## Si dangling bond (three O back bonds) near the SiO2/Si(001) interface (model 2), 2.6 Å into the amorphous SiO2 from interface 1, total charge 0, reaction: Si-F + H2O → Si-OH + HF
r²SCAN results
remark: one path at one site in one model; not checked against measurements
IS energy vs. isolated neutral passivated site + H2O(g): -0.29 eV
ETS − [E(neutral passivated site) + E(H2O, gas)]: 1.25 eV
relative energy of the final state (zero = neutral passivated site alone + H2O gas): 0.44 eV